First-principles data

Within r²SCAN+rVV10, C10H10AgClN4O4S (P21212) is found to have a nearest-neighbour bond length d(C–H) of 1.08 Å, a nearest-neighbour bond length d(C–N) of 1.33 Å, a nearest-neighbour bond length d(O–Cl) of 1.45 Å, a nearest-neighbour bond length d(C–S) of 1.81 Å and a nearest-neighbour bond length d(Ag–N) of 2.29 Å.